Simulation summary

formula; system; theory; result
Ge–Hf pair (neutral atoms, isolated); most stable electronic state found; scalar-relativistic r2SCAN; "energy of the next electron configuration found above the lowest (0.35 Å apart) 0.35 eV; energy of the next electron configuration found above the lowest (0.6 Å apart) 0.08 eV; energy of the next electron configuration found above the lowest (0.7 Å apart) 0.04 eV; energy of the next electron configuration found above the lowest (0.8 Å apart) 0.81 eV; energy of the next electron configuration found above the lowest (0.9 Å apart) 0.74 eV; energy of the next electron configuration found above the lowest (1 Å apart) 0.39 eV"
H–Sc pair (neutral atoms, isolated); most stable electronic state found; scalar-relativistic r2SCAN; "energy of the next electron configuration found above the lowest (1.2 Å apart) 0.26 eV; energy of the next electron configuration found above the lowest (1.3 Å apart) 0.10 eV; energy of the next electron configuration found above the lowest (1.4 Å apart) 0.04 eV"
an isolated pair of neutral Ge and La atoms; lowest electronic state found; scalar-relativistic r2SCAN; "energy of the next electron configuration found above the lowest (0.4 Å apart) 0.24 eV; energy of the next electron configuration found above the lowest (0.5 Å apart) 0.38 eV; energy of the next electron configuration found above the lowest (0.6 Å apart) 0.52 eV; energy of the next electron configuration found above the lowest (0.8 Å apart) 0.01 eV; energy of the next electron configuration found above the lowest (1.2 Å apart) 0.82 eV; energy of the next electron configuration found above the lowest (1.3 Å apart) 0.40 eV"
an isolated pair of neutral Mg and Re atoms; lowest electronic state found; scalar-relativistic r2SCAN; "energy of the next electron configuration found above the lowest (0.4 Å apart) 0.44 eV; energy of the next electron configuration found above the lowest (0.45 Å apart) 0.12 eV; energy of the next electron configuration found above the lowest (0.5 Å apart) 0.40 eV; energy of the next electron configuration found above the lowest (0.6 Å apart) 0.29 eV; energy of the next electron configuration found above the lowest (0.7 Å apart) 0.61 eV; energy of the next electron configuration found above the lowest (0.8 Å apart) 0.16 eV"
an isolated pair of neutral Rb and I atoms; lowest electronic state found; scalar-relativistic r2SCAN; "energy of the next electron configuration found above the lowest (1.6 Å apart) 0.58 eV; energy of the next electron configuration found above the lowest (1.8 Å apart) 0.83 eV"
Cl–Ta pair (neutral atoms, isolated); most stable electronic state found; scalar-relativistic r2SCAN; "energy of the next electron configuration found above the lowest (0.7 Å apart) 0.05 eV; energy of the next electron configuration found above the lowest (0.8 Å apart) 0.24 eV; energy of the next electron configuration found above the lowest (0.9 Å apart) 0.78 eV; energy of the next electron configuration found above the lowest (1 Å apart) 0.86 eV; energy of the next electron configuration found above the lowest (1.1 Å apart) 0.66 eV; energy of the next electron configuration found above the lowest (1.2 Å apart) 0.72 eV"
an isolated pair of neutral N and Bi atoms; lowest electronic state found; scalar-relativistic r2SCAN; "energy of the next electron configuration found above the lowest (0.5 Å apart) 0.53 eV; energy of the next electron configuration found above the lowest (0.7 Å apart) 0.20 eV; energy of the next electron configuration found above the lowest (0.9 Å apart) 0.57 eV; energy of the next electron configuration found above the lowest (1 Å apart) 0.46 eV; energy of the next electron configuration found above the lowest (1.1 Å apart) 0.35 eV"
Ar–Ba pair (neutral atoms, isolated); most stable electronic state found; scalar-relativistic r2SCAN; "energy of the next electron configuration found above the lowest (0.25 Å apart) 0.53 eV; energy of the next electron configuration found above the lowest (0.3 Å apart) 0.17 eV; energy of the next electron configuration found above the lowest (0.4 Å apart) 0.42 eV; energy of the next electron configuration found above the lowest (0.9 Å apart) 0.70 eV; energy of the next electron configuration found above the lowest (1 Å apart) 0.01 eV; energy of the next electron configuration found above the lowest (1.1 Å apart) 0.37 eV"
B–F pair (neutral atoms, isolated); most stable electronic state found; scalar-relativistic r2SCAN; "energy of the next electron configuration found above the lowest (0.05 Å apart) 0.45 eV; energy of the next electron configuration found above the lowest (0.07 Å apart) 0.45 eV; energy of the next electron configuration found above the lowest (0.125 Å apart) 0.75 eV; energy of the next electron configuration found above the lowest (0.15 Å apart) 0.46 eV; energy of the next electron configuration found above the lowest (0.2 Å apart) 0.05 eV; energy of the next electron configuration found above the lowest (0.25 Å apart) 0.19 eV"
K–Ti pair (neutral atoms, isolated); most stable electronic state found; scalar-relativistic r2SCAN; "energy of the next electron configuration found above the lowest (2 Å apart) 0.54 eV; energy of the next electron configuration found above the lowest (2.2 Å apart) 0.47 eV; energy of the next electron configuration found above the lowest (2.4 Å apart) 0.34 eV; energy of the next electron configuration found above the lowest (2.6 Å apart) 0.23 eV; energy of the next electron configuration found above the lowest (2.8 Å apart) 0.15 eV"
an isolated pair of neutral Mg and Ir atoms; lowest electronic state found; scalar-relativistic r2SCAN; "energy of the next electron configuration found above the lowest (0.9 Å apart) 0.46 eV; energy of the next electron configuration found above the lowest (1 Å apart) 0.81 eV; energy of the next electron configuration found above the lowest (1.5 Å apart) 0.34 eV; energy of the next electron configuration found above the lowest (1.8 Å apart) 0.70 eV; energy of the next electron configuration found above the lowest (2 Å apart) 0.34 eV"
C–Rh pair (neutral atoms, isolated); most stable electronic state found; scalar-relativistic r2SCAN; "energy of the next electron configuration found above the lowest (0.15 Å apart) 0.43 eV; energy of the next electron configuration found above the lowest (0.2 Å apart) 0.47 eV; energy of the next electron configuration found above the lowest (0.25 Å apart) 0.19 eV; energy of the next electron configuration found above the lowest (0.3 Å apart) 0.03 eV; energy of the next electron configuration found above the lowest (0.35 Å apart) 0.39 eV; energy of the next electron configuration found above the lowest (0.4 Å apart) 0.78 eV"
Kr–Os pair (neutral atoms, isolated); most stable electronic state found; scalar-relativistic r2SCAN; "energy of the next electron configuration found above the lowest (0.35 Å apart) 0.03 eV; energy of the next electron configuration found above the lowest (0.9 Å apart) 0.99 eV; energy of the next electron configuration found above the lowest (1 Å apart) 0.09 eV; energy of the next electron configuration found above the lowest (1.1 Å apart) 0.92 eV; energy of the next electron configuration found above the lowest (1.2 Å apart) 0.94 eV; energy of the next electron configuration found above the lowest (1.3 Å apart) 0.97 eV"
He–Be pair (neutral atoms, isolated); most stable electronic state found; scalar-relativistic r2SCAN; "energy of the next electron configuration found above the lowest (0.9 Å apart) 0.07 eV; energy of the next electron configuration found above the lowest (1 Å apart) 0.04 eV; energy of the next electron configuration found above the lowest (1.1 Å apart) 0.18 eV; energy of the next electron configuration found above the lowest (1.2 Å apart) 0.35 eV; energy of the next electron configuration found above the lowest (1.3 Å apart) 0.54 eV; energy of the next electron configuration found above the lowest (1.4 Å apart) 0.74 eV"
an isolated pair of neutral Tl and Pb atoms; lowest electronic state found; scalar-relativistic r2SCAN; "energy of the next electron configuration found above the lowest (0.5 Å apart) 0.23 eV; energy of the next electron configuration found above the lowest (0.8 Å apart) 0.08 eV; energy of the next electron configuration found above the lowest (0.9 Å apart) 0.67 eV; energy of the next electron configuration found above the lowest (1.3 Å apart) 0.22 eV; energy of the next electron configuration found above the lowest (2 Å apart) 0.43 eV; energy of the next electron configuration found above the lowest (2.2 Å apart) 0.14 eV"
Co–Pb pair (neutral atoms, isolated); most stable electronic state found; scalar-relativistic r2SCAN; "energy of the next electron configuration found above the lowest (1.3 Å apart) 0.47 eV; energy of the next electron configuration found above the lowest (1.4 Å apart) 0.04 eV; energy of the next electron configuration found above the lowest (1.5 Å apart) 0.28 eV; energy of the next electron configuration found above the lowest (1.8 Å apart) 0.67 eV; energy of the next electron configuration found above the lowest (2 Å apart) 0.63 eV; energy of the next electron configuration found above the lowest (2.2 Å apart) 0.44 eV"